Formula  Symmetry  Method  Bulk modulus [GPa]  expt.
monoclinic Mg5S2SeTe2  C2/m, #12  MACE-MPA-0 (machine-learned potential)  52  -
fcc cobalt  -  MEAM (force field)  195  bulk modulus 187 GPa (fcc)